DFT-HSE06 predicts that Cs3Sn3Bi (space group R3m) has a calculated least direct gap of 1.46 eV.